First-principles data

The etch step (*O)3Si(OCH3) + HF(g) → (*O)2SiF(OCH3) + *OH (HF breaking the Si-O back bond) on OCH3-terminated α-cristobalite SiO2(101) at 4.9 OCH3 nm⁻² (simulation box with 1.63 nm² in-plane area) was studied in transition-state theory on HSE06-D3(BJ)//r²SCAN+rVV10 with a ωB97M-V cluster correction (remark: r2SCAN+rVV10 missed its lab check on barriers), where its log10 of the elementary-step rate per free surface site in s⁻¹ from the gas at p = 1 Torr and T = 25 °C equals -14.6, its log10 of the elementary-step rate per free surface site in s⁻¹ from the gas at p = 1 Torr and T = 250 °C equals -7.4, its log10 of the elementary-step rate per free surface site in s⁻¹ from the gas at p = 1 Torr and T = 600 °C equals -3.5, its log10 of the rate constant in s⁻¹ for reaction from the adsorbed state at 25 °C equals -11.1, its log10 of the rate constant in s⁻¹ for reaction from the adsorbed state at 250 °C equals -1.3 and its log10 of the rate constant in s⁻¹ for reaction from the adsorbed state at 600 °C equals 4.0.